hafnium molybdenum silicide Hf3MoSi4 [Pm]
functional: r²SCAN
remark: doubtful: it includes the strain energy of another functional's geometry
formation enthalpy: -0.66 eV per atom